| crystal | symmetry | theory | average distance between Hf and its 7 nearest neighbours [angstrom] | average distance between Ti and its 7 nearest neighbours [angstrom] |
|---|---|---|---|---|
| ordered Sc2Hf1.5Ti0.5Ir3 | Cm | r2SCAN | 2.755 | 2.719 |